Simulation summary

Task: estimate the r²SCAN result for an In atom (bonded to 6 O at 2.09 to 2.38 Å) in InGaZnO₄ in the amorphous state (defect-free, quenched sample 2) (remark: such values missed their lab check, which had only other elements; a learned potential made the glass).
Answer: ¹¹⁵In quadrupole coupling C_Q (eQV_zz/h) 195 MHz and EFG asymmetry parameter η 0.85